compound & space group & theory & result \\
\hline
Fe$_{2}$TiV$_{3}$(PO$_{4}$)$_{6}$ & P1 & r²SCAN+U & bulk-to-shear modulus ratio 3.24; longitudinal sound velocity 7.78 km/s; shear wave velocity 3.64 km/s; average acoustic velocity 4.10 km/s; Θ$_{D}$ 531 K; minimal lattice thermal conductivity (k$_{min}$) 1.6 W m-1 K-1 \\
K$_{3}$Na$_{2}$NpO$_{6}$ & C2/m & r²SCAN & nearest-neighbour bond length d(Np–O) 2.03 angstrom; nearest-neighbour bond length d(Na–O) 2.45 angstrom; nearest-neighbour bond length d(K–O) 2.62 angstrom \\
BaCoWO$_{6}$ & C2 & r²SCAN+U shifted to the HSE06 gap & refractive index at 9° from [001] at a wavelength of 589 nm 2.17; refractive index nearly perpendicular to (100) at a wavelength of 589 nm 2.40; refractive index for 589 nm light polarised parallel to the b-axis 2.43 \\
SnSbTe$_{4}$ & C2/m & r²SCAN+rVV10 & Fermi-level density of states g(E$_{F}$) in the presence of SOC 0.51 per eV per atom \\